DFT results

Cd$_{3}$PbS$_{4}$ (Cm, No. 8) by DFT (PBEsol) (remark: without LO-TO splitting) → ω$_{max}$(Γ) 308 cm⁻¹
BaB$_{2}$SnO$_{6}$ (R$\bar{3}$, No. 148) by r2SCAN meta-GGA (remark: without LO-TO splitting) → ω$_{max}$(Γ) 1240 cm⁻¹
Pt2Mo-type Ni$_{2}$Mo, (001) biaxial strain, ε$_{∥}$ = -4.5%, ε$_{⊥}$ = 0 by PET-OMAD-S (machine-learned potential) (remark: without LO-TO splitting) → ω$_{max}$(Γ) 316 cm⁻¹
ZnBe$_{3}$SeTe$_{3}$ (Pm, No. 6), (100) biaxial strain, ε = +1% by HSE06 hybrid DFT (remark: without LO-TO splitting) → ω$_{max}$(Γ) 519 cm⁻¹